Task: estimate the harmonic transition-state theory on optB88-vdW//rev-vdW-DF2 result for the elementary step *AlCl + *H → *Al + *HCl over Mo(321) (remark: the same calculation in rev-vdW-DF2 missed its lab check on barriers; no saddle, and the path may rise further).
Answer: base-10 logarithm of the per-site forward rate constant in s⁻¹ at 200 °C and unit coverages -11.1, base-10 logarithm of the per-site forward rate constant in s⁻¹ at 300 °C and unit coverages -6.6 and base-10 logarithm of the per-site forward rate constant in s⁻¹ at 400 °C and unit coverages -3.4